First-principles data

orthorhombic Ca2Zn5Ge3 (space group Ibam); r²SCAN; resistivity–mean free path product along the worst axis 90.9 ×10⁻¹⁶ Ω m²
monoclinic Sr3In2Sn2 (space group C2/m); r²SCAN; resistivity–mean free path product along the worst axis 74.8 ×10⁻¹⁶ Ω m²
orthorhombic Rh6AuGa5 (space group Cmmm); r²SCAN; resistivity–mean free path product along the worst axis 22.9 ×10⁻¹⁶ Ω m²
orthorhombic TaPdPt (space group Ama2); r²SCAN; resistivity–mean free path product along the worst axis 16.4 ×10⁻¹⁶ Ω m²
tetragonal Mg3Ni2Ag (space group P4/mmm); r²SCAN; resistivity–mean free path product along the worst axis 12.3 ×10⁻¹⁶ Ω m²
orthorhombic Pd5Sb (space group Cmmm); r²SCAN; resistivity–mean free path product along the worst axis 14.3 ×10⁻¹⁶ Ω m²
tetragonal Pd4PtIn5 (space group P4/mmm); r²SCAN; resistivity–mean free path product along the worst axis 11.5 ×10⁻¹⁶ Ω m²
tetragonal CaCrCoP2 (space group I-4m2); r²SCAN; resistivity–mean free path product along the worst axis 23.0 ×10⁻¹⁶ Ω m²
MoSi2-type Hf2Cu; r²SCAN; resistivity–mean free path product along the worst axis 27.2 ×10⁻¹⁶ Ω m²
monoclinic Rh5Cu (space group Cm); r²SCAN; resistivity–mean free path product along the worst axis 12.0 ×10⁻¹⁶ Ω m²; transport spin polarization 3 %
rhombohedral CaSc2MgAu4 (space group R-3m); r²SCAN; resistivity–mean free path product along the worst axis 14.7 ×10⁻¹⁶ Ω m²
monoclinic CaLaPdSn2 (space group C2/m); r²SCAN; resistivity–mean free path product along the worst axis 39.6 ×10⁻¹⁶ Ω m²
YVPd6 (space group P4/mmm); r²SCAN; resistivity–mean free path product along the worst axis 39.1 ×10⁻¹⁶ Ω m²
orthorhombic Ag5Au (space group Amm2); r²SCAN; resistivity–mean free path product along the worst axis 10.2 ×10⁻¹⁶ Ω m²
Ti3Mo2Zn (space group Cmmm); r²SCAN; resistivity–mean free path product along the worst axis 13.7 ×10⁻¹⁶ Ω m²
monoclinic ScNi4 (space group C2/m); r²SCAN; resistivity–mean free path product along the worst axis 14.9 ×10⁻¹⁶ Ω m²; transport spin polarization 21 %
hexagonal TmIr3B2 (space group P6/mmm); r²SCAN; resistivity–mean free path product along the worst axis 25.7 ×10⁻¹⁶ Ω m²
monoclinic Ru5Rh (space group Cm); r²SCAN; resistivity–mean free path product along the worst axis 7.59 ×10⁻¹⁶ Ω m²
orthorhombic Ni2SbAs (space group Pbcm); r²SCAN; resistivity–mean free path product along the worst axis 11.3 ×10⁻¹⁶ Ω m²
hexagonal Sc3Pd2Au3 (space group P-62m); r²SCAN; resistivity–mean free path product along the worst axis 19.1 ×10⁻¹⁶ Ω m²
hexagonal Tm5In3 (space group P6_3/mcm); r²SCAN; resistivity–mean free path product along the worst axis 31.1 ×10⁻¹⁶ Ω m²
orthorhombic Au2SnP2 (space group Cmcm); r²SCAN; resistivity–mean free path product along the worst axis 17.8 ×10⁻¹⁶ Ω m²
Mg5Ge2Bi2 (space group Cmce); r²SCAN; resistivity–mean free path product along the worst axis 72.6 ×10⁻¹⁶ Ω m²
tetragonal FeCoP (space group P4/nmm); r²SCAN; resistivity–mean free path product along the worst axis 27.5 ×10⁻¹⁶ Ω m²
orthorhombic Y4AsP3 (space group Cmmm); r²SCAN; resistivity–mean free path product along the worst axis 125 ×10⁻¹⁶ Ω m²
tetragonal NbRhPd2 (space group P4/mmm); r²SCAN; resistivity–mean free path product along the worst axis 31.1 ×10⁻¹⁶ Ω m²
monoclinic Hf2CuP (space group P2_1/m); r²SCAN; resistivity–mean free path product along the worst axis 36.2 ×10⁻¹⁶ Ω m²
SrMg2Sn4 (space group C2/c); r²SCAN; resistivity–mean free path product along the worst axis 38.9 ×10⁻¹⁶ Ω m²
TiTaRhPt (space group I-4m2); r²SCAN; resistivity–mean free path product along the worst axis 12.1 ×10⁻¹⁶ Ω m²
monoclinic Zr2TiNi2Pd2As4 (space group Pm); r²SCAN; resistivity–mean free path product along the worst axis 152 ×10⁻¹⁶ Ω m²
Ca2Au (space group Pnma); r²SCAN; resistivity–mean free path product along the worst axis 23.5 ×10⁻¹⁶ Ω m²
hexagonal Zr5AuBi3 (space group P6_3/mcm); r²SCAN; resistivity–mean free path product along the worst axis 42.4 ×10⁻¹⁶ Ω m²